calcium palladium antimonide CaPd3Sb in Imma / DFT-r2SCAN / absorption cross section per unit volume of a small sphere in water from 400 to 700 nm 21 μm²/μm³ / absorption cross section per unit volume of a small sphere in water from 700 to 1350 nm 5.1 μm²/μm³
LaPdCd intermetallic in P-62m / DFT-r2SCAN / Drude plasma energy ħΩ_p 3.31 eV / rms band velocity at the Fermi level 3.75 ×10⁵ m/s / interconnect figure of merit ρλ 18.2 ×10⁻¹⁶ Ω m² / ħω_p,min 2.89 eV / max. plasma freq. 4.01 eV / best-axis ρλ 12.2 ×10⁻¹⁶ Ω m²